With transition-state theory on r2SCAN+rVV10, we obtain for the reaction FC6H4NH2 → C6H5FN* + H* (by C-H scission) on bare Mo(110) surface (1.12 nm² surface unit cell, gas-phase pressure of 10 Pa) (remark: this method missed its lab check on sticking probabilities; assumes that the H is carried off; with estimated vibrations) a log10(r_net / s⁻¹) per site at 150 °C, competing reactions neglected of 3.7, a log10(r_net / s⁻¹) per site at 250 °C, competing reactions neglected of 4.3, a log10(r_net / s⁻¹) per site at 350 °C, competing reactions neglected of 4.3 and a log10(r_net / s⁻¹) per site at 450 °C, competing reactions neglected of 4.3.
With r2SCAN, we obtain for polar orthorhombic (Pca21) Hf₀.₅Zr₀.₅O₂ with Ge on 6.25% of the cation sites ((001) thin film, in-plane biaxial strain 0%, one Hf₁₅Zr₁₅Ge₂O₆₄ quasirandom supercell, homogeneous ferroelectric switching with the path passing through the tetragonal polymorph) (remark: not checked against measurements; the tetragonal structure is distorted) a switching barrier E_b of 32.1 meV per formula unit, an energy difference between the reversed and initial states at fixed dopant positions of 9.8 meV per formula unit and a spontaneous polarisation along c, taken as half the switched charge of 42.0 μC/cm2.
Calculations on the gas-phase dissociation In(AsH3)⁻ → In⁻ + AsH3 with ωB97M-V//ωB97X-D3(BJ) (remark: not checked against measurements; an atom's spin-orbit lowering may be too small) yield a reaction energy for dissociation at 0 K of 0.08 eV.
With rev-vdW-DF2, we obtain for a parallel bilayer of BN midway between Ab Bc and Ab Ca stacking (8 GPa pressure applied perpendicular to the layers, first letter is the lowest site, anion sites in capitals) (remark: not checked against measurements; sensitive to the choice of valence shells) an energy (enthalpy) relative to Ab Bc stacking of 13.35 meV per unit cell and a vertical distance between the nearest atomic planes of adjacent layers of 2.926 Å.
Calculations on the reaction SiH3* + H* → SiH2* + H2(g) (elimination from an adsorbed fragment; the group's H leaves with the other site's H) at the two atoms of one dimer (Ge-SiH3 and Ge-H) on Si(001)-(2×1) with all other surface sites capped by H (2.36 nm² slab cell) with RPBE//r2SCAN+rVV10 (remark: not checked against measurements; a spin crossing wasn't calculated) yield an activation barrier of 2.25 eV and an overall kinetic barrier for reaction and desorption (largest cumulative climb between any state and a later one) of 2.25 eV.
With RPBE//rev-vdW-DF2, we obtain for RhOCp adsorbed on Rh(111) (remark: the same calculation in rev-vdW-DF2 missed its lab check) a formation energy (reference phases: Rh(s), CH₄(g), H₂O(g), H₂(g)) of 7.18 eV.
Calculations on the H⁻ + CF₃CH(O)CF₃⁺ (rearranged) ion-pair channel of gas-phase (CF₃)₂CHOH under electron impact (parent molecule: hexafluoroisopropanol) with B2GP-PLYP-D3(BJ)//ωB97X-D3(BJ) (remark: not checked against measurements) yield a thermochemical reaction threshold ΔE(0 K) of 12.23 eV.
Calculations on the reaction O-H* + Ti(OiPr)4 → O-Ti(OiPr)3* + iPrOH (first ligand exchange) on α-phase Al₂O₃(0001) surface after hydroxylation, with an areal density of bridging OH of 15.3 nm⁻² (1.37 nm² slab cell) with r2SCAN+rVV10 (remark: not checked against measurements) yield an adsorption energy prior to reaction, negative for binding of -1.66 eV, a net reaction energy including product desorption, from separated reactants to separated products of -0.88 eV, an energy of reaction from isolated reactants to isolated products, at the best site identified of -1.26 eV, a reaction energy excluding product desorption (separated reactants to adsorbed products) of -1.79 eV and an E_des (product) of 0.90 eV.